WC gives tetragonal Zr$_{2}$MgCaP$_{4}$ [P4/mmm, No. 123] (remark: doubtful: it includes the strain energy of another functional's geometry) a heat of formation of -1.05 eV per atom.